anti-ThCr2Si2-type BiLa2O2, Cd_Bi, 1 in 5 / r²SCAN+rVV10+SOC / substitution energy E_sub: 1.38 eV
hexagonal Au5Cu (space group P-62m), Zn_Au (next to 9 Au and 3 Cu), 1 in 30 / hybrid DFT (HSE06) (remark: doubtful) / substitution energy E_sub: -0.67 eV
tetragonal Ga2YZn6 (space group P4/mmm), Ti_Y, 1 in 4 / r²SCAN+SOC (remark: doubtful: it includes the strain energy of another functional's geometry) / substitution energy E_sub: 2.22 eV
Mg2BeCdS4 (space group R3m), Mn substituting for Cd (site 1 of 2), 1 in 6 / DFT (r2SCAN) / substitution energy E_sub: -0.78 eV